SiH₂Cl₂ on unpassivated, bare Ru(101̄0), coverage 1.09 per nm², reacted: split into SiH (on Ru), H (on Ru) and 2 × Cl (on Ru), 1 Si-H and 2 Si-Cl bonds opened
functional: r²SCAN+rVV10
remark: this method missed its lab check; other products may be lower
reactive chemisorption energy, gas-phase reference (negative = exothermic): -4.97 eV

amorphous LaAlO3, reaction La-O + CH3OH → La-OCH3 + H-O of one molecule with one La-O bond, lowest found in a search over such bonds
functional: rev-vdW-DF2 on r²SCAN+rVV10 geometries
remark: the same calculation in r2SCAN+rVV10 missed its lab check on reaction energies; a learned potential made the glass; the search is unsure in glasses with a metal; the attacked bond doesn't fully break
overall reaction energy from the free gas molecule and guest-free glass to the product (negative if downhill): -1.01 eV